Computed values

DFT-r2SCAN gives the (0001) surface of NiSiTeO6 (space group P312) an adsorption energy of OH of 0.90 eV.